First-principles data

We ran PBEsol ΔSCF on r²SCAN+rVV10 geometries on a C atom (in C7H9MgO3; bonded to H and 2 C; C-C 1.37 to 1.44 Å) of the adsorbed product of the step O-Mg(EtCp)* + O3 → O-Mg(EtCpO3)* (earlier: Mg(EtCp)2 binds at O-H and loses EtCp as EtCpH) on α-cristobalite SiO₂(101) slab with single (Q3) silanols at a coverage of 4.9 nm⁻² (coverage 0.61 per nm²) (remark: not checked against measurements; the product may have lower forms) and found that its core-level C 1s binding-energy shift (relative to C bonded to H, 2 C and Mg in gaseous Mg(EtCp)2, C-C 1.42 Å, C-Mg 2.32 Å) is 0.33 eV.
We ran HSE06 ΔSCF on r²SCAN+rVV10 geometries on a C atom (in C4H10Ga; bonded to 2 H, C and Ga; one of 2 alike) of the adsorbed product of the step GaEt3 → GaEt2* + Et* on clean monoclinic HfO₂(1̄11) slab (coverage 0.76 per nm²) (remark: not checked against measurements; the product may have lower forms) and found that its C 1s XPS binding-energy shift relative to C bonded to 2 H, C and Ga in gas-phase TEG is -0.47 eV.